DFT results

According to DFT (PBEsol), a (110)-oriented slab of RhPt2Al3 (about 8 Å thick) has a density of states within about 0.2 eV of the Fermi level of 0.366 states/eV per atom.

At the DFT-LDA level, gersdorffite-P213 (nickel arsenic sulfide) shows a density of states within about 0.4 eV of the Fermi level of 0.508 states/eV per atom.